Simulation summary

When the (001) facet of CoNi2 (Immm) (slab thickness = 11.0 Å) is calculated with HSE06 hybrid DFT (remark: doubtful: the cells may be in different spin or electronic states, so their differences needn't come from the stated change), the average DOS within approximately ±0.2 eV of the Fermi level is 0.289 states/eV per atom, the spin polarization ratio near the Fermi energy is -27.69 % and the maximum site-projected spin moment is 2.152 Bohr magnetons.
We ran DFT (PBEsol) on the (100) facet of Au3InSb2 (I4/mmm) (slab thickness = 4.0 Å) (remark: doubtful) and found that its average DOS within approximately ±0.2 eV of the Fermi level is 0.512 states/eV per atom.